RbKLaYO$_{4}$ in P2/m, #10; LDA; isotropic aggregate V$_{P}$: 5.409 km s⁻¹; polycrystalline transverse sound velocity: 3.034 km s⁻¹; Debye temperature from elastic constants: 392.3 K
TaNb5Si4 in P4/m; PBEsol; isotropic aggregate V$_{P}$: 6.788 km s⁻¹; polycrystalline transverse sound velocity: 3.897 km s⁻¹; Debye temperature from elastic constants: 516.1 K
TaNb3C4 in Pm-3m; MACE-MPA-0 (machine-learned potential); isotropic aggregate V$_{P}$: 8.046 km s⁻¹; polycrystalline transverse sound velocity: 4.510 km s⁻¹; Debye temperature from elastic constants: 664.8 K
CaZnAg$_{4}$ intermetallic in F$\bar{4}$3m, #216; MACE-MPA-0 (machine-learned potential); isotropic aggregate V$_{P}$: 3.301 km s⁻¹; polycrystalline transverse sound velocity: 1.418 km s⁻¹; Debye temperature from elastic constants: 174.0 K